{"compound": "acac-release step SiH3OC(CH3)(CHC(CH3)(O))* ⟶ acac* + SiH3* at the Ru(10-11) surface", "system": "acac: acetylacetonate", "method": "optB88-vdW//rev-vdW-DF2", "remark": "not checked against measurements; a lower, chelated state may have been missed", "reaction energy with each species adsorbed separately [eV]": -3.21}
{"compound": "α-In2Se3-prototype monolayer AlGaSSe2 (top to bottom Se-Ga-S-Al-Se)", "system": "reversed form, fourfold metal above, in the cell of the polar form with fourfold metal below", "method": "r2SCAN+rVV10", "remark": "not checked against measurements; the polar form has no barrier to reversal", "E_VBM(Γ) − E_vac (top side) [eV]": -4.962, "conduction band minimum at Γ relative to the top vacuum level [eV]": -3.199}
{"compound": "Sc at the coincidence interface of Mo(110) with Al-terminated α-Al2O3(0001)", "system": "most stable interstitial site, one solute atom per 0.77 nm², matched at 11:4 surface cells, rotated by 7.1°, Al2O3 strained by 2.4% and -3.9%", "method": "r2SCAN", "remark": "not checked against measurements; an idealized interface, with no sites tried inside the Al2O3; the cell's two interfaces act on each other across the thin layer", "solute segregation energy, referenced to a substitutional site in bulk Mo (negative values favour segregation) [eV]": -1.83}
{"compound": "amorphous oxide with a metal composition of In:Ga:Zn = 5:1:6", "system": "O atom (of those within 4 Å) whose 1s level changes most at an O vacancy holding two H (charge 0)", "method": "LAK on r2SCAN geometries", "remark": "such values missed their lab check; a learned potential made the glass; some sites include a lasting rearrangement of the glass", "mean abs(C_Q) of ¹⁷O over 6 sites [MHz]": 2.20, "minimum absolute nuclear quadrupole coupling constant C_Q of oxygen-17 among 6 sites [MHz]": 1.49, "greatest magnitude of C_Q = e²qQ/h for ¹⁷O among 6 sites [MHz]": 2.98, "1σ dispersion in the magnitude of C_Q (e²qQ/h) for ¹⁷O over 6 sites [MHz]": 0.51}
{"compound": "Ga2O3 in the amorphous phase", "system": "O atom (bonded to 3 Ga; 2.74 Å from the defect) at an O vacancy (charge +2; the missing O was bonded to 3 Ga; nearest metals Ga at 1.8 Å, Ga at 2.5 Å, Ga at 2.5 Å, Ga at 2.5 Å and Ga at 3.1 Å)", "method": "HSE06 on r2SCAN geometries", "remark": "such values missed their lab check; a learned potential made the glass; includes a lasting rearrangement of the glass", "oxygen-17 quadrupolar coupling C_Q [MHz]": 6.17}
{"compound": "Zr2Al2O7 glass", "system": "reaction Zr-O + H2 → Zr-H + H-O of one molecule with one Zr-O bond, at one Zr–O bond of 2.12 Å, chosen for a low-energy transition state, attacked Zr 6-coordinate in O, leaving O bonded to 2 Al and 1 Zr at 108° and 130° to the bond, post-reaction structure", "method": "r2SCAN+rVV10", "remark": "a learned potential made the glass; other bonds change too; the attacked bond doesn't fully break", "Bader charge on Zr at the site of attack [e]": 2.63, "partial charge (Bader) on the leaving O [e]": -1.48, "atoms-in-molecules (AIM) net charge of the molecule's attacking hydrogen [e]": -0.60, "partial charge (Bader) on the transferred H [e]": 0.61}
{"compound": "S-covered ZrN(100) at a coverage of 14.3 S atoms/nm², starting from the clean surface", "system": "reaction H2S(g) → S(surface) + H2(g), 0.84 nm² slab cell", "method": "rev-vdW-DF2//r2SCAN+rVV10", "remark": "not checked against measurements; a rebuilt layer, which a real surface needn't reach; its electronic state is in doubt; the slab may be too thin", "cumulative average reaction energy up to this coverage, starting from zero [eV]": -0.73}
{"compound": "indium gallium oxide (amorphous, 1 In per 1 Ga)", "system": "O atom (neighbours Ga at 1.99 Å (which has 5 O), In at 2.15 Å (5 O), In at 2.18 Å (6 O), In at 2.45 Å (5 O); 2.8 Å from the defect) at an O vacancy (charge +2; the missing O was bonded to 3 In; nearest metals In at 2.7 Å, In at 2.7 Å, Ga at 2.8 Å, In at 2.9 Å and In at 3.2 Å)", "method": "r2SCAN ΔSCF", "remark": "not checked against measurements; a learned potential made the glass; without the cell's charged background, about 0.2 eV higher per unit of positive charge", "O 1s core-level binding energy shift relative to the O average in the defect-free film [eV]": -0.13}
{"compound": "indium zinc oxide (amorphous, 2 In per 1 Zn)", "system": "Zn atom (neighbours O at 1.94, 1.95, 1.99 and 2.00 Å; nearest metal Zn at 2.78 Å; 6.76 Å from the defect) at an O vacancy holding one H (charge 0; as H on metal; the missing O was bonded to 2 In and 2 Zn; nearest metals Zn at 1.8 Å, Zn at 2.1 Å, In at 2.5 Å, In at 2.8 Å and In at 3.1 Å)", "method": "r2SCAN", "remark": "not checked against measurements; a learned potential made the glass; it may ionize in a larger cell; the isotropic part lacks core polarization; this form is never the stable one in HSE06", "isotropic HFCC of ⁶⁷Zn [MHz]": 22.5, "zinc-67 principal hyperfine parameter A of smallest magnitude [MHz]": 21.0, "intermediate-magnitude principal component of the zinc-67 hyperfine interaction [MHz]": 21.5, "largest-magnitude ⁶⁷Zn A-tensor principal component [MHz]": 25.1}
{"compound": "AlCl3 adsorbed on Al/Ni-terminated NiAl(110) precovered with 8.5 CO per nm²", "system": "0.94 nm² cell", "method": "optB88-vdW//rev-vdW-DF2", "remark": "a rough estimate, and no saddle; the path's top lies elsewhere", "energy barrier for the molecule to penetrate the adlayer, relative to the gas phase [eV]": 0.48}
{"compound": "short-circuited TiN(111)/Hf0.5Zr0.5O2(001)/TiN(111) capacitor with a polar Pca2_1 film and Ti-terminated electrodes", "system": "8 cation planes thick, ordered alloy, rock-salt TiN strained to fit the film, abrupt single-domain model, polarization counted from cubic fluorite, with 1/2 O removed and 1/2 F added for each outermost cation at its top interface, polarized toward the top interface", "method": "RPBE on r2SCAN+rVV10 geometries", "remark": "the same calculation in HSE06 missed its lab check", "electron Schottky barrier height with polarization pointing away from the interface [eV]": 0.80, "electron Schottky barrier height with polarization pointing toward the interface [eV]": 0.69, "hole barrier height for polarization directed away from the interface [eV]": 3.36, "hole barrier Φ_h at the interface with positive bound polarization charge [eV]": 3.47}
{"compound": "amorphous oxide with a metal composition of In:Ga:Zn = 1:4:1", "system": "O atom (bonded to 2 Ga and 1 Zn; 2.69 Å from the defect) at an O vacancy (charge 0; the missing O was bonded to 3 Ga; nearest metals Ga at 1.5 Å, Ga at 1.6 Å, Ga at 2.6 Å, Ga at 3.5 Å and Zn at 3.5 Å)", "method": "r2SCAN", "remark": "such values missed their lab check; a learned potential made the glass; the sign means little, as η is near 1", "oxygen-17 quadrupolar coupling C_Q [MHz]": 4.26, "η_Q": 0.98}
{"compound": "alpha-quartz GeO2", "system": "interstitial sulfur (S_{i}) diffusion, path: the lowest for long-range travel, charge +2", "method": "HSE06", "remark": "a rival form or path lies close; not checked against measurements", "activation volume for migration (positive when the barrier increases with pressure) [Å³]": -7.6, "strain derivative of the migration barrier for biaxial strain in the (001) plane (tensile positive) [meV/%]": -2, "min. dE_m/dε over orientations (uniaxial stress ∥ [100], tensile ε > 0) [meV/%]": -27, "(∂E_m/∂ε)_max over orientations, uniaxial stress along [100], tension positive [meV/%]": 23}
{"compound": "4H-SiC", "system": "S_{C}-C_{i}, 4H polytype, charge +1, spin 1/2, on the hexagonal site of C, about C1 symmetry, nucleus: Si with 3 C at 1.80 to 1.85 Å and 1 S at 2.19 Å, 2.31 Å from the atom with the most spin", "method": "HSE06", "spin density integrated over the atom's Voronoi cell [electrons]": 0.043, "spin-up minus spin-down s occupation in the atom's PAW sphere [electrons]": 0.006, "l = 1 component of the spin population in the atom's PAW sphere [electrons]": 0.008, "d-orbital spin population in the atom's PAW sphere [electrons]": 0.012}
{"compound": "gallium zinc oxide (amorphous, 2 Ga per 1 Zn)", "system": "O atom (bonded to 2 Ga and 1 Zn; 2.64 Å from the defect) at an O vacancy holding two H (charge 0; as two H on metals; the missing O was bonded to 3 Ga; nearest metals Ga at 1.8 Å, Ga at 2.1 Å, Ga at 2.2 Å, Zn at 3.4 Å and Ga at 3.5 Å)", "method": "r2SCAN", "remark": "such values missed their lab check; a learned potential made the glass", "oxygen-17 quadrupolar coupling C_Q [MHz]": -5.22, "η_Q": 0.79}
{"compound": "interstitial C at the coincidence interface of IrAl(110) with O-terminated α-quartz SiO2(0001)", "system": "most energetically favourable site, 1 impurity atom per 1.27 nm², cell matching 10:6, misorientation 0°, strain on SiO2 1.4%/-0.6%", "method": "r2SCAN", "remark": "an idealized interface, with no sites tried inside the SiO2; the partner has distorted; the host has moments that may be an artifact", "shortest C-Ir distance from the solute [Å]": 1.83, "net atomic charge of the C solute (Bader) [e]": -0.47, "site volume of the C solute from Voronoi tessellation [Å³]": 15.3}
{"compound": "Hf0.5Zr0.5O2 + 6.25 at.% Pr (cation basis), orthorhombic Pbca, antipolar, with 1.56% of O sites empty to balance the dopant charge", "system": "unstressed, disorder represented by a single Hf15Zr15Pr2O63 quasirandom cell", "method": "HSE06 on r2SCAN+rVV10 geometries", "remark": "not checked against measurements", "energy relative to the polar orthorhombic Pca2_1 phase [meV per formula unit]": -4.3}
{"compound": "amorphous oxide with a metal composition of In:Ga:Zn = 1:1:2", "system": "O atom (bonded to 2 In and 2 Zn; 2.89 Å from the defect) at an O vacancy holding two H (charge +2; as one H on metal and a hydroxyl; the missing O was bonded to 2 In and 2 Zn; nearest metals Zn at 1.9 Å, In at 2.2 Å, In at 2.5 Å, Zn at 2.6 Å and Ga at 3.3 Å)", "method": "LAK on r2SCAN geometries", "remark": "such values missed their lab check; a learned potential made the glass", "oxygen-17 quadrupolar coupling C_Q [MHz]": -2.42}
{"compound": "WSi2", "space_group": "I4/mmm, No. 139", "system": "0.2 atomic percent excess tungsten", "method": "PBEsol + dilute-defect thermodynamics", "remark": "the same calculation in r2SCAN missed its lab check on diffusion in compounds; a lower path may exist; may not be converged with the cell's size", "total effective activation energy Q for diffusion perpendicular to the c axis by the Si antisite/vacancy defect pair at 300 °C, sum of formation and migration terms [eV]": 16.55, "effective activation energy for divacancy-mediated diffusion in the basal plane at 300 °C (formation + migration) [eV]": 8.93, "effective activation energy of diffusion perpendicular to the c axis at 300 °C, W interstitial mechanism, formation and migration included [eV]": 8.39}
{"compound": "alpha-Al2O3", "system": "F_{O}-Zn_{Al}, charge +1, spin 1/2, about C1 symmetry, nucleus: O with 3 Al at 1.91 to 2.00 Å, with the most spin", "method": "PBEsol on HSE06 geometries", "¹⁷O isotropic hyperfine coupling constant [MHz]": -21.7, "uniaxial hyperfine constant b of the oxygen-17 nucleus (A∥ = a + 2b) [MHz]": -70.7, "oxygen-17 quadrupole coupling constant (QCC) [MHz]": -6.52, "spin density integrated over the atom's Voronoi cell [electrons]": 0.453}
{"compound": "reaction TiCp2* + H* → Ti(Cp)* + CpH* on Si-terminated C49-TiSi2(021) (axes a < c < b)", "method": "r2SCAN+rVV10//rev-vdW-DF2", "remark": "the same calculation in rev-vdW-DF2 missed its lab check; the surface itself rearranges; the saddle is only one stage's, and another may be higher; DFT didn't follow the whole path", "E_TS − E_IS, with the reactants adsorbed separately as the initial state [eV]": 1.09}
{"compound": "Ru2Al3", "space_group": "I4/mmm, No. 139", "system": "bismuth diffusing by the vacancy mechanism, starting from Bi_Ru + V_Ru, lowest-energy pair with Bi moved to the Al site", "method": "r2SCAN", "remark": "this method missed its lab check; an upper bound", "diffusion activation energy at constant vacancy concentration [eV]": 2.95}
{"compound": "NH3* → NH2* + H* on the Sc/Si-terminated ScSi(010) surface (lattice constants c < a < b)", "method": "rev-vdW-DF2", "remark": "not checked against measurements", "reaction energy with each species adsorbed separately [eV]": -0.74}
{"compound": "gaseous CO(OH)2", "system": "name: carbonic acid", "method": "G0W0@ωB97X-D3(BJ)//ωB97X-D3(BJ)", "binding energy of the occupied level numbered 7 from the HOMO, degenerate sets counted once [eV]": 17.8, "binding energy of the occupied level numbered 8 from the HOMO, degenerate sets counted once [eV]": 19.0}